When perovskite SrHfO3 with 1 Zn for Hf and 2 La for Sr in 8 formula units (lowest arrangement found, stress-free, space group P1, pseudocubic axes a ≤ b ≤ c) is calculated with LDA (remark: not checked against measurements; includes local shifts around the defects), the mean polar displacement Δ_Hf along a is 0.003 Å, the b component of the average Hf polar displacement is 0.009 Å, the average polar displacement of Hf along c is 0.010 Å and the P_ionic from formal oxidation states is 4.4 μC/cm2.